Calculated properties

formula & symmetry & system & functional & mean bond length d_S–Ga from the defect S to its 2 nearest Ga atoms (64-atom host supercell, 1×1×1 k-mesh) [Å] \\
\hline
CuAu-I ordered InGaAs2 & P-4m2 & S on As's site next to a vacancy of In, In and Ga in alternate (001) planes (the real alloy is mostly random), charge -2, Cs symmetry & HSE06 at r2SCAN's lattice & 2.406 \\